DFT results

Compound & Symmetry & System & Functional & Remark & Result \\
\hline
Ti2InN & P63/mmc & Ca substituting for Ti, 1 in 16 & DFT (PBEsol) & - & density of states within about 0.4 eV of the Fermi level 0.513 states/eV per atom \\
Ta$_{15}$Ru & Pm-3m & neutral vacant tantalum site (site 1 of 4), cell size N$_{atoms}$ = 32 & HSE06 hybrid DFT & - & density of states within about 0.4 eV of the Fermi level 0.879 states/eV per atom \\
YHfGe & P4/nmm & Zr substituting for Hf, 1 in 8 & AM05 & - & density of states within about 0.4 eV of the Fermi level 0.811 states/eV per atom \\
Ir$_{5}$Ge$_{7}$ & I4mm & neutral vacant germanium site (site 1 of 3), cell size N$_{atoms}$ = 36 & r2SCAN+SOC & - & density of states within about 0.4 eV of the Fermi level 0.338 states/eV per atom \\
Nb$_{4}$AuSiC$_{2}$ & P-6m2 & - & DFT (PBEsol) & - & density of states within about 0.4 eV of the Fermi level 0.499 states/eV per atom \\
Ca$_{2}$MgIn$_{3}$Zn$_{8}$ & P-4m2 & - & DFT (PBEsol) & doubtful & density of states within about 0.4 eV of the Fermi level 0.382 states/eV per atom \\
ordered In$_{0.5}$Al$_{0.5}$As$_{0.5}$Sb$_{0.5}$ & Pmmn & - & DFT (PBEsol) & - & density of states within about 0.4 eV of the Fermi level 0.394 states/eV per atom \\
V$_{8}$Ru & I4/mmm & vanadium-site chromium (next to 2 Ru and 6 V), 1/24 substitution & HSE06 hybrid DFT & doubtful: the cells may differ in a second way, such as a distortion that only some of them made, so their differences needn't come from the stated change & density of states within about 0.4 eV of the Fermi level 0.826 states/eV per atom \\
YRu2Ga2C & P4/mmm & neutral C vacancy, 24-atom cell & DFT (PBEsol) & - & density of states within about 0.4 eV of the Fermi level 0.437 states/eV per atom \\
NiAl$_{2}$Ru$_{2}$ & P4/m & - & r2SCAN meta-GGA & - & density of states within about 0.4 eV of the Fermi level 0.573 states/eV per atom \\
Ta2MoPd & P4/mmm & Sc substituting for Ta, 1 in 16 & DFT (PBEsol) & - & density of states within about 0.4 eV of the Fermi level 0.780 states/eV per atom \\
Ti4Pd & I4/mmm & Ta substituting for Ti (next to 1 Pd and 13 Ti), 1 in 20 & r2SCAN meta-GGA & - & density of states within about 0.4 eV of the Fermi level 1.146 states/eV per atom \\
TaW$_{3}$S$_{8}$ & Imm2 & sulfur-site arsenic (site 4 of 4), 1/16 substitution & rVV10 & - & density of states within about 0.4 eV of the Fermi level 0.300 states/eV per atom \\
NbSe$_{2}$ (niobium diselenide) & Cm & selenium-site antimony (site 2 of 2), 1/24 substitution & r2SCAN+D3(BJ) & doubtful: the cells may differ in a second way, such as a distortion that only some of them made, so their differences needn't come from the stated change & density of states within about 0.4 eV of the Fermi level 0.629 states/eV per atom \\
CaAg$_{8}$Zn$_{4}$ & C2/m & neutral vacant zinc site, cell size N$_{atoms}$ = 26 & r2SCAN+D3(BJ) & - & density of states within about 0.4 eV of the Fermi level 0.308 states/eV per atom \\
TaVW$_{4}$Mo$_{2}$ & P-4m2 & neutral tungsten on the molybdenum site, cell size N$_{atoms}$ = 32 & HSE06 hybrid DFT & - & density of states within about 0.4 eV of the Fermi level 0.361 states/eV per atom \\
CrCo$_{4}$ & C2/m & - & DFT (PBEsol) & doubtful: it relaxed to a cell whose proportions differ from the given one's by over 8% & density of states within about 0.4 eV of the Fermi level 1.450 states/eV per atom; spin polarisation near the Fermi level -19.11 %; largest spin moment on one atom 1.064 μB \\
MgSc$_{2}$Pd$_{3}$ & P4/mmm & neutral vacant palladium site (next to 6 Pd and 8 Sc), cell size N$_{atoms}$ = 24 & r2SCAN meta-GGA & - & density of states within about 0.4 eV of the Fermi level 0.555 states/eV per atom \\
θ-CuGa$_{2}$ & - & gallium-site silicon, 12.5% Si-doped & DFT (PBEsol) & - & density of states within about 0.4 eV of the Fermi level 0.273 states/eV per atom \\
FePd$_{2}$S$_{2}$ & Ibam & - & DFT (PBEsol) & - & density of states within about 0.4 eV of the Fermi level 0.532 states/eV per atom \\
Ti2WAl9 & Fmmm & - & OFR2 & - & density of states within about 0.4 eV of the Fermi level 0.293 states/eV per atom \\
Ni$_{13}$Cu$_{3}$ & Amm2 & - & r2SCAN meta-GGA & - & density of states within about 0.4 eV of the Fermi level 1.084 states/eV per atom; spin polarisation near the Fermi level -71.68 %; largest spin moment on one atom 0.789 μB \\
SrPd$_{2}$Au$_{4}$ & I4/mmm & - & BLYP & - & density of states within about 0.4 eV of the Fermi level 0.340 states/eV per atom \\
Sr$_{2}$Ru$_{2}$As$_{2}$N & C2/m & arsenic-site phosphorus, 1/8 substitution & rev-vdW-DF2 & - & density of states within about 0.4 eV of the Fermi level 0.498 states/eV per atom \\